[rev-vdW-DF2] one phosphorus atom incorporated on the zirconium sublattice of ZrSi2 at 4.3 Å below the silicon-terminated (021) face, in the c < a < b setting, P leaves the lattice site during relaxation: nearest P–Zr separation = 2.78 Å